When neutral hydrogen in an interstitial position in ordered CdS0.5Te0.5 (space group R3m) (relative to the pure elements, supercell of 28 atoms) is calculated with PBE+D4, the energy of formation is 1.23 eV.
We ran rSCAN on a neutral O vacancy in H2MnO2 (space group C2/m) (30-atom cell, from the pure elements) (remark: doubtful: it includes the strain energy of another functional's geometry) and found that its energy of formation is 3.75 eV.
We ran LDA on neutral antisite gallium on the aluminum sublattice (site 8 of 8) in GaAl11 (space group Amm2) (supercell of 36 atoms, under gallium-rich conditions) (remark: doubtful: it includes the strain energy of another functional's geometry) and found that its energy of formation is 0.10 eV.
When neutral antisite hafnium on the zirconium sublattice in ordered Hf0.5Zr0.5 (space group P-6m2) (supercell of 36 atoms, under hafnium-rich conditions) is calculated with PBE, the energy of formation is 0.00 eV.
We ran TPSS on neutral antisite aluminum on the lanthanum sublattice in LaYAl2O6 (space group R32) (relative to the pure elements, supercell of 40 atoms) (remark: doubtful: it includes the strain energy of another functional's geometry) and found that its energy of formation is 4.79 eV.
We ran PBE on a neutral aluminum-site vacancy in ordered In0.5Ga0.25Al0.25N (space group I-4) (relative to the pure elements, supercell of 32 atoms) (remark: doubtful: it includes the strain energy of another functional's geometry) and found that its energy of formation is 9.20 eV.
We ran PBEsol on a neutral oxygen-site vacancy (4-fold site) in pyrochlore indium germanate (relative to the pure elements, supercell of 44 atoms) and found that its energy of formation is 4.13 eV.
When the neutral selenium self-interstitial in ordered Cd0.4Zn0.6S0.8Se0.2 (space group R3m) (relative to the pure elements, supercell of 40 atoms) is calculated with PBE, the energy of formation is 1.88 eV.
When a neutral As vacancy in InGaPAs (space group R3m) (under +1.5% of biaxial strain in the (0001) plane (on the ordered crystal's own axes), 28-atom cell, from the pure elements) is calculated with LDA, the energy of formation is 1.97 eV.
When neutral antisite tungsten on the molybdenum sublattice (next to 1 S and 5 Se) in ordered W0.5Mo0.5SSe (space group Pm) (relative to the pure elements, supercell of 24 atoms) is calculated with vdW-DF-cx (remark: doubtful: it includes the strain energy of another functional's geometry), the energy of formation is 0.42 eV.
We ran r2SCAN on a neutral fluorine-site vacancy in CsBe2BO3F2 (space group R32) (relative to the pure elements, supercell of 36 atoms) (remark: doubtful: it includes the strain energy of another functional's geometry) and found that its energy of formation is 6.98 eV.
When a neutral Si vacancy (14-fold site) in HfTiSi4 (space group F222) (36-atom cell, from the pure elements) is calculated with r2SCAN, the energy of formation is 2.15 eV.